{"formula": "pseudomorphic 2 ML Zn/Cu(111)", "xc": "r2SCAN+rVV10", "remark": "the added element's arrangement is assumed", "electron work function [eV]": 4.5}